Computed values

Q: What does HSE06 give for a neutral Cu vacancy in MgPd9Cu2 [P4/mmm] (48-atom cell)?
A: The density of states within about 0.4 eV of the Fermi level is 0.663 states/eV per atom.

Task: estimate the r²SCAN+rVV10+SOC result for neutral Sn on the Cu site (next to 1 Au, 2 Cu and 5 Sn) in Au1 Cu6 Sn5 [Pm] (calculated in a cell of 24 atoms).
Answer: density of states within about 0.4 eV of the Fermi level 0.323 states/eV per atom